Computed values

According to SG4, the (100) tetragonal BaPtZn3 surface (space group I4mm) (slab thickness = 8.8 Å) (remark: doubtful: the cells may differ in a second way, such as a distortion that only some of them made, so their differences needn't come from the stated change) has a work function of 2.43 eV.